Calculated properties

unmodified (001) face of monoclinic-phase ZrO₂, etch step PF3(g) → F (on 2 Zr) + PF2 (on 1 O and 1 Zr), with the surface's Zr-O parted (PF3 breaking its P-F bond), 1.07 nm² surface cell / HSE06-D3(BJ)//r²SCAN+rVV10 (remark: not checked against measurements; the surface is metastable, as it has a lower form) / E_a from the adsorbed state: 0.04 eV / apparent activation barrier relative to the separated reactants: -0.70 eV / reverse barrier: 2.51 eV / overall activation barrier (maximum energy increase from any state to a subsequent one): 0.04 eV
Si (elemental silicon), Siᵢ–Bi_Si pair, overall spin moment 1 μB when the defect charge is +2, 0 μB when it is +1, metastable arrangement when it is +1 / DD-r²SCAN (remark: one charge is never the lowest (negative U); it has rearranged away from the named sites; the pair isn't bound at some charges; from an extrapolated curve; such barriers missed their lab check, and real ones can be far lower) / classical activation energy for hole capture at charge +1, from the CC diagram: 0.01 eV
bare MgO(100), Co atom (bonded to 7 C) of intact adsorbed CoCp(CO)2, coverage 0.71 per nm² / r²SCAN ΔSCF on r²SCAN+rVV10 geometries (remark: not checked against measurements; less sure, as electrons probably drifted into a level that the hole pulls down; less sure for a transition metal in a compound) / Co 2p3/2 chemical shift referenced to Co bonded to 7 C in gaseous cyclopentadienylcobalt dicarbonyl: -0.31 eV / final-state (screening) part of the Co 2p3/2 shift (relative to Co bonded to 7 C in gaseous CoCp(CO)2): -1.01 eV
amorphous HfO2 on monolayer WS2, Hf atom (bonded to 6 O at 2.06 to 2.36 Å; 2.1 Å from the defect's centre; 5.4 Å into the amorphous HfO2 from the interface) at an O vacancy (charge 0; 6.2 Å into the amorphous HfO2 from the interface) in a stack / r²SCAN ΔSCF on HSE06+D3(BJ) geometries (remark: atoms' shifts narrowly missed their lab check; one small model of the interface; the frozen core made Hf's shifts 21% too large in test molecules) / Hf 4f CLS vs. the same atom with the defect absent: -0.67 eV
AlH(CH3)2 adsorbed on Al/Ir-terminated IrAl(110) precovered with 2.9 PF3 per nm², 1.02 nm² cell / RPBE//rev-vdW-DF2 (remark: the same calculation in rev-vdW-DF2 missed its lab check on clean surfaces; a bond is so stretched that an adsorbate may be little more than its pieces) / energy of adsorption (negative = exothermic): -1.56 eV
O interstitial near the amorphous Al₂O₃/bixbyite In₂O₃(001) interface, 0.0 Å into the amorphous Al2O3 from interface 2, bonded to 1 Al + 1 In + 1 O at charge +2, bonded to 4 In at charge -2 / r2SCAN (remark: one site in one model; one charge is only metastable; the defect moves or rebonds away from this site; its depth differs with its charge; the same calculation in HSE06 missed its lab check) / 0/-1 transition level above the VBM of bixbyite In₂O₃: 2.01 eV / 0/-2 transition level above the VBM of bixbyite In₂O₃: 1.80 eV
reaction of Si(OH)₃-NHSi(OH)₃ (cluster model of silicon nitride) with HO₂⁻ in water that cleaves the Si-N bond of the cluster while leaving the O-O bond of HO₂⁻ intact, 3 additional explicit H₂O, etchant at 1 mol L⁻¹, associative reaction path / LC-ωPBE-D3(BJ)/SMD//B3LYP-D4 (remark: this method missed its lab check) / free energy of the pre-reaction complex with respect to the isolated reactants at 25 °C: -13.3 kJ/mol / Gibbs free energy change at 25 °C from the separated reactants to transition state 1 (Si-O bond-forming step): 26.3 kJ/mol / Gibbs energy change from the separated reactants to the first intermediate (adduct) at 25 °C: 6.4 kJ/mol / Gibbs energy ΔG of transition state 2 (transfer of hydrogen) relative to the infinitely separated reactants at 25 °C: 31.6 kJ/mol / second-intermediate free energy referenced to the free reactants (adduct, 25 °C): -0.4 kJ/mol / free energy of the third transition state (Si-N bond breaking) with respect to the isolated reactants at 25 °C: 11.1 kJ/mol
4H-carborundum (space group P6₃mc), Cl_C–Al_Si pair, 4H polytype, charge -1, spin 1/2, on the hexagonal site of C and the quasi-cubic site of Si, about C1 symmetry, nucleus: Al with 3 C at 1.92 to 1.93 Å and 1 Cl at 2.25 Å, part of the defect, 3.8 Å from the atom with the most spin / DD-PBE0 on HSE06 geometries (remark: the isotropic part lacks core polarization) / ²⁷Al isotropic hyperfine coupling constant: 0.19 MHz / b(²⁷Al) = (A_∥ − A_iso)/2: 0.15 MHz